Simulation summary

At the r2SCAN+rVV10 level, the reaction Mo(PhEt)2 → C16H19Mo* + H* (by C-H scission; Mo(PhEt)2 = bis(ethylbenzene)molybdenum) at a full inhibitor layer of butanethiol (bound by BuSH → C4H9* + S* + ½ H2; 2.7 per nm²) on W (110), bare (1.48 nm² supercell) (remark: an unconfirmed saddle; the inhibitors move aside, over an unknown barrier) shows a reacting C–H bond distance at the saddle point of 1.53 Å, a reacting H–W bond distance at the saddle point of 1.83 Å and a reacting C–W bond distance at the saddle point of 2.45 Å.
At the r2SCAN+rVV10 level, the reaction HfCp(NMe2)3 → C11H22HfN3* + H* (by C-H scission; HfCp(NMe2)3 = (cyclopentadienyl)tris(dimethylamido)hafnium) at a full inhibitor layer of (dimethylamino)trimethylsilane (bound by SiMe3(NMe2) → SiC5H14N* + ½ H2; 1.9 per nm²), less one molecule per cell, on Ru (0001), bare (1.57 nm² supercell) shows a reacting C–H bond distance at the saddle point of 1.49 Å, a reacting H–Ru bond distance at the saddle point of 1.64 Å and a reacting C–Ru bond distance at the saddle point of 2.28 Å.